Simulation summary

Formula; Symmetry; System; Method; Remark; Result
clean (100) facet of the cubic polymorph of TaN (distorted structure); -; "B atom (bonded to 4 H and B; one of 2 alike) of intact adsorbed B2H6, coverage 0.65 per nm²"; RPBE ΔSCF on r2SCAN+rVV10 geometries; "not checked against measurements; the thin slab distorts; the surface is metastable, as it has a lower form; the slab is probably too thin, so it may be 0.4 eV off; at best metastable, as a reacted form is lower"; EB(B 1s) + Φ(adsorbate-free surface) − EB(B 1s, B bonded to 4 H and B in B2H6 gas) -3.88 eV
hexagonal BN; -; (Mg_B + O_N) complex, at the measured lattice, charge 0, atom: B with 1 O at 1.41 Å and 2 N at 1.43 to 1.44 Å, 1.4 Å from the defect; HSE06 ΔSCF on r2SCAN geometries; such values missed their lab check, which had only other elements; B 1s core-level shift relative to the perfect crystal 1.08 eV
4H-SiC; P63mc; B on C's site next to P on C's site, 4H polytype, charge 0, on the C site with 4 Si at 1.89 Å and the C site with 4 Si at 1.88 to 1.90 Å, atom: B with 4 Si at 1.89 to 1.91 Å, part of the defect; r2SCAN ΔSCF; such values missed their lab check, which had only other elements; "B 1s core-level binding energy shift relative to substitutional B on the Si site in charge state -1 -3.47 eV; initial-state term of ΔEB(B 1s) (reference: B on the Si site, defect charge -1) -3.22 eV; B 1s XPS shift due to final-state effects (referenced to boron substituting for silicon in the -1 charge state) -0.25 eV"
c-BAs; -; (Si_As + v_B) complex, charge -2, atom: B with 1 Si at 2.02 Å and 3 As at 2.07 to 2.10 Å, 2.0 Å from the defect; r2SCAN ΔSCF; "such values missed their lab check, which had only other elements; one k-point can split like atoms by about 0.3 eV"; "B 1s core-level shift relative to the perfect crystal -1.20 eV; B 1s BE shift due to initial-state effects, relative to the perfect lattice -1.22 eV; final-state contribution to the B 1s core-level shift relative to the perfect crystal 0.02 eV"
MgO; -; (B_Mg + Sc_Mg) complex, charge 0, atom: B with 2 O at 1.47 to 1.50 Å and 2 Mg at 2.51 to 2.53 Å, part of the defect; r2SCAN ΔSCF; such values missed their lab check, which had only other elements; "B 1s core-level binding energy shift relative to substitutional B on the Mg site in charge state +1 -3.78 eV; initial-state term of ΔEB(B 1s) (reference: B on the Mg site, defect charge +1) -2.72 eV; B 1s XPS shift due to final-state effects (referenced to boron substituting for magnesium in the +1 charge state) -1.06 eV"
AlN; -; (B_Al + Li_Al) complex, charge -2, atom: B with 4 N at 1.54 to 1.74 Å, part of the defect; HSE06 ΔSCF on r2SCAN geometries; such values missed their lab check, which had only other elements; B 1s core-level binding energy shift relative to substitutional B on the Al site in charge state 0 -1.22 eV
bare β-Ga2O3(010); -; "B atom (in BCl2; bonded to 2 Cl, and to 2 O of the surface) of reacted BCl3 (split into BCl2 (on Ga and O) and Cl (on Ga)), coverage 0.73 per nm²"; PBEsol ΔSCF on r2SCAN+rVV10 geometries; "not checked against measurements; the surface is metastable, as it has a lower form; other products may be lower"; B 1s chemical shift referenced to the boron atom bonded to 3 Cl in the free BCl3 molecule -0.71 eV
zinc-blende SiGe; F-43m; B on Ge's site next to Sb on Si's site, an ordered alloy, charge 0, atom: B with 3 Si at 2.08 Å and 1 Sb at 2.33 Å, part of the defect; PBEsol ΔSCF on r2SCAN geometries; "such values missed their lab check, which had only other elements; one k-point can split like atoms by about 0.3 eV"; B 1s core-level binding energy shift relative to substitutional B on the Ge site in charge state -1 0.58 eV
uncovered (110) face of molybdenum; -; "B atom (in B2H5; bonded to 4 H and B) of the adsorbed product of the step B2H6 → H* + B2H5* (B2H6 dissociates at its B-H bond), coverage 0.89 per nm²"; RPBE ΔSCF on r2SCAN+rVV10 geometries; "not checked against measurements; the product may have lower forms"; EB(B 1s) + Φ(adsorbate-free surface) − EB(B 1s, B bonded to 4 H and B in B2H6 gas) -3.75 eV
beta-Si3N4; P63/m; B on Si's site next to Hf on Si's site, charge -1, atom: B with 4 N at 1.52 to 1.77 Å, part of the defect; HSE06 ΔSCF on r2SCAN geometries; such values missed their lab check, which had only other elements; B 1s core-level binding energy shift relative to substitutional B on the Si site in charge state -1 -0.01 eV